First-principles data

SiH4/a-SiO2 (2.1 OSiMe3 nm⁻², 2.1 OH nm⁻²), non-dissociative adsorption, θ = 0.69 nm⁻² | CCSD(T)-corrected RPA+rSE//r2SCAN+rVV10 (remark: not checked against measurements; distant slab atoms move, so it may depend on the cell's size; one small patch, and a learned potential made the glass; the surface is metastable, as it has a lower form) | adsorption energy E_ads (negative = exothermic) -0.31 eV
SiH2 adsorbed on silicon (100)-(2×1) terminated with one H per dimer atom, non-dissociative adsorption, θ = 0.85 nm⁻² | rev-vdW-DF2//r2SCAN+rVV10 (remark: not checked against measurements; at best metastable, as a reacted form is lower in r2SCAN+rVV10) | adsorption energy E_ads (negative = exothermic) -1.12 eV
atomic nitrogen on bare m-HfO2(001), 0.95/nm² coverage | RPBE-D3//r2SCAN+rVV10 (remark: not checked against measurements; the surface is metastable, as it has a lower form; a bond of the surface opens) | adsorption energy E_ads (negative = exothermic) -2.47 eV | ΔE_ads relative to ½ N2(g) 2.59 eV
AlH3(NMe3) adsorbed on bare Ru(0001), non-dissociative adsorption, θ = 0.99 nm⁻² | rev-vdW-DF2 (remark: the same calculation in r2SCAN+rVV10 missed its lab check) | adsorption energy E_ads (negative = exothermic) -4.17 eV
dicobalt hexacarbonyl tert-butylacetylene adsorbed on hydroxylated α-Al2O3(0001), with 15.3 bridging OH per nm², non-dissociative adsorption, θ = 0.73 nm⁻² | rev-vdW-DF2//r2SCAN+rVV10 (remark: not checked against measurements) | adsorption energy E_ads (negative = exothermic) -0.91 eV